DFT results

Q: What does r²SCAN+rVV10 give for a top In atom (originally bonded to 5 O) carrying 1 tfac (the surface has 1 H on its O atoms; tfac = trifluoroacetylacetonate) on bare (111) facet of bixbyite-structured In2O3 (1.78 nm² supercell) (remark: a state may be metastable)?
A: The atoms-in-molecules (AIM) Bader charge of In is 1.97 e, the total Bader charge on the ligands is -0.78 e, the outward displacement of the In atom is 0.06 Å, the shortest bond distance from the In atom to the surface is 2.12 Å and the remaining back-bond count of the In atom to the surface is 5.